First-principles data

a-InGaZnO<sub>4</sub> (cooling rate 3 K/ps), O atom (bonded to 1 In and 2 Ga; 3.60 Å from the defect) at an O vacancy (charge 0; the missing O was bonded to 2 Ga and 1 Zn; nearest metals Ga at 1.4 Å, Zn at 1.4 Å, Ga at 2.1 Å, Zn at 3.5 Å and Zn at 3.6 Å)
functional: LAK on r2SCAN geometries
remark: such values missed their lab check; a learned potential made the glass
¹⁷O quadrupolar coupling constant C_Q: 4.95 MHz